tetragonal YRu4P2 (P4_2/mnm), substitutional Os impurity at the Ru site, 1 in every 16 substituted by r2SCAN+rVV10 => substitutional energy 0.43 eV
α-Ta2C (P-3m1), Pb substituting for Ta, 1 in 18 by hybrid DFT (HSE06) => substitutional energy 5.36 eV
MoNi9Ga2 (P4/mmm), neutral Mo vacancy, 48-atom cell, from the pure elements by PET-OMat-S (machine-learned potential) => defect formation enthalpy ΔH_f 1.62 eV
Hf2MnRh, (110)-cut slab, ≈9 Å thick, Mn → Fe substitution at the outermost Mn sites by hybrid DFT (HSE06) => theoretical band gap 0.00 eV
cubic PdAl2(110) slab (Fm-3m), thickness t = 6.2 Å by DFT (r2SCAN) => theoretical band gap 0.00 eV
AgC2S2O6F6 (P-1), sheet, 1 layer by r2SCAN+D3(BJ) => density of states within about 0.2 eV of the Fermi energy 0.128 states/eV per atom
triclinic IrRh2Al8 (P1), neutral Rh-on-Al antisite (site 8 of 8), 33-atom simulation cell by DFT (r2SCAN) => average outward displacement of the defect's nearest neighbors -0.081 angstrom, largest displacement magnitude among host-lattice atoms 0.512 angstrom
ilmenite-type ZnGeO3(10-11) slab (R-3), thickness t = 12.4 Å by HSEsol => IP 8.23 eV
trigonal Mg3Cd3S4Te2 (P3m1), substitutional Bi impurity at the Te site (next to 1 Cd and 3 Mg), 1 in every 8 substituted by DFT-PBEsol (remark: doubtful: the moment doesn't fit the electron count, so bands are partly filled on this k-mesh) => net spin magnetisation per cell 0.702 μ_B, largest local spin magnetic moment μ_spin 0.208 μ_B
MgScIr2Ga2, (11-20)-cut slab, ≈9 Å thick, Ga → Al substitution at the outermost Ga sites by DFT (r2SCAN) (remark: doubtful) => density of states within about 0.2 eV of the Fermi energy 0.364 states/eV per atom
CuCoNiS4 (Imma) by DFT (LDA) => density of states within about 0.4 eV of the Fermi energy 0.497 states/eV per atom
orthorhombic Nb2Rh3Ni3 (Pmmm), neutral interstitial O, 32-atom simulation cell by hybrid DFT (HSE06) => density of states within about 0.4 eV of the Fermi energy 0.357 states/eV per atom